We ran HSE06 on Cu2S2SiTe2Zn (space group C2) and found that its volume per atom is 22.2 Å³ per atom.